DFT results

WP in P-6m2 / r2SCAN / nearest-neighbour W–P distance: 2.46 Å